First-principles data

Task: estimate the HSE06 result for the (100) surface plane of GaTaO4 (C2/m, no. 12) (t_film = 12.0 Å).
Answer: ⟨dNN⟩ 1.877 angstrom, geometric slab thickness excluding atomic radii 11.92 angstrom and minimum distance between any two atoms 1.747 angstrom

Q: What does r2SCAN give for the (110) surface plane of CoPtNi3Al3 (P4mm, no. 99) (t_film = 6.0 Å)?
A: The ⟨dNN⟩ is 2.408 angstrom, the geometric slab thickness excluding atomic radii is 4.319 angstrom and the minimum distance between any two atoms is 2.329 angstrom.

Task: estimate the HSE06 result for the (001) surface plane of LiO (Pnma, no. 62) (t_film = 15.4 Å).
Answer: ⟨dNN⟩ 1.717 angstrom, geometric slab thickness excluding atomic radii 13.63 angstrom and minimum distance between any two atoms 1.464 angstrom

Q: What does r2SCAN give for the (110) surface plane of Hf2ZrC3 (I4/mmm, no. 139) (t_film = 9.3 Å)?
A: The ⟨dNN⟩ is 2.278 angstrom, the geometric slab thickness excluding atomic radii is 7.000 angstrom and the minimum distance between any two atoms is 2.227 angstrom.

Task: estimate the PBEsol result for a slab model of the (10-10) surface of Be3N2 (about 7 Å thick, with zinc in place of the outermost beryllium).
Answer: ⟨dNN⟩ 1.686 angstrom, thickness between the outermost atoms 7.019 angstrom and minimum distance d_min from a substitution site to any atom in the rest of the slab 1.865 angstrom

Task: estimate the PBEsol result for a slab model of the (010) surface of Ni3AsS (slab thickness of about 13 Å, indexed in the ordered cell, S atoms nearest the surface replaced with Te).
Answer: ⟨dNN⟩ 2.263 angstrom, thickness between the outermost atoms 12.02 angstrom and minimum distance d_min from a substitution site to any atom in the rest of the slab 2.494 angstrom

Q: What does r2SCAN give for the (110) surface plane of TiNb3 (Fm-3m, no. 225) (t_film = 4.6 Å)?
A: The ⟨dNN⟩ is 2.660 angstrom, the geometric slab thickness excluding atomic radii is 2.191 angstrom and the minimum distance between any two atoms is 2.649 angstrom.

Task: estimate the r2SCAN result for the (11-20) surface plane of HfMoN2 (P-6m2, no. 187) (t_film = 8.8 Å).
Answer: ⟨dNN⟩ 2.119 angstrom, geometric slab thickness excluding atomic radii 7.541 angstrom and minimum distance between any two atoms 2.017 angstrom

Task: estimate the PBEsol result for a slab model of the (110) surface of Ir4Zn5 (approx. thickness: 11 Å, orientation: {100} (parent cubic basis), substitution: Cd for outermost Zn).
Answer: ⟨dNN⟩ 2.610 angstrom, thickness between the outermost atoms 10.51 angstrom and minimum distance d_min from a substitution site to any atom in the rest of the slab 2.814 angstrom

Task: estimate the r2SCAN result for the (100) surface plane of Mg2ScZn (I4/mmm, no. 139) (t_film = 4.5 Å).
Answer: ⟨dNN⟩ 2.859 angstrom, geometric slab thickness excluding atomic radii 2.964 angstrom and minimum distance between any two atoms 2.740 angstrom

Q: What does HSE06 give for the (010) surface of Cd5Se3Te2 (R3m) (6.6 Å film)?
A: The ⟨dNN⟩ is 2.646 angstrom, the geometric slab thickness excluding atomic radii is 5.056 angstrom and the minimum distance between any two atoms is 2.584 angstrom.

Q: What does PBEsol give for the (010) surface plane of Mn2TiS4 (C2/m, no. 12) (t_film = 6.6 Å)?
A: The ⟨dNN⟩ is 2.258 angstrom, the geometric slab thickness excluding atomic radii is 6.478 angstrom and the minimum distance between any two atoms is 2.220 angstrom.

Q: What does r2SCAN give for the (001) surface plane of MoNiP (Pnma, no. 62) (t_film = 10.4 Å)?
A: The ⟨dNN⟩ is 2.263 angstrom, the geometric slab thickness excluding atomic radii is 8.897 angstrom and the minimum distance between any two atoms is 2.181 angstrom.

Task: estimate the r2SCAN result for the (001) surface plane of Nb4Au (C2/m, no. 12) (t_film = 10.8 Å).
Answer: ⟨dNN⟩ 2.669 angstrom, geometric slab thickness excluding atomic radii 9.758 angstrom and minimum distance between any two atoms 2.479 angstrom

Task: estimate the r2SCAN result for the (010) surface plane of SrAgCrTe3 (P21/m, no. 11) (t_film = 4.2 Å).
Answer: ⟨dNN⟩ 2.785 angstrom, geometric slab thickness excluding atomic radii 3.401 angstrom and minimum distance between any two atoms 2.624 angstrom

Q: What does r2SCAN give for the (110) surface of HfTa3Si2 (Fmm2) (8.8 Å film)?
A: The ⟨dNN⟩ is 2.607 angstrom, the geometric slab thickness excluding atomic radii is 7.166 angstrom and the minimum distance between any two atoms is 2.536 angstrom.